First-principles data

orthorhombic ordered W₀.₅Mo₀.₅O₃ (Amm2, No. 38), (010) facet, outermost layer a half layer of O, subsurface WMoO₂, from the bulk band edges / HSE06 / E_vac − E_CBM: 6.01 eV
monoclinic YSnF₇ (P2₁/c, No. 14), (001) facet, outermost layer F, subsurface F, F (out of SnF), Sn (out of SnF) and 2 F, from the bulk band edges / HSE06 / E_vac − E_CBM: 4.75 eV